PET-OMat-S (machine-learned potential) predicts that rhombohedral ordered Hf0.8Ti0.2N (R-3m) has a bulk modulus B of 250 GPa.
PBEsol+D3(BJ) gives tetragonal ordered AlSb0.25As0.5P0.25 (P-42m) a hole effective mass (harmonic mean over directions) of 0.207 m0.